First-principles data

gas-phase reaction TaI2 → TaI + I
functional: PBE0-D3(BJ)
remark: a ground state's spin is unsure
Ta-I distance to the leaving ligand in the reactant: 2.628 Å
total Wiberg-Mayer bond order to the leaving ligand: 1.07
relaxed force constant of the bond that breaks: 180 N/m
Bader charge on the leaving ligand in the reactant: -0.53 e
electronic dissociation energy to unrelaxed fragments: 433 kJ/mol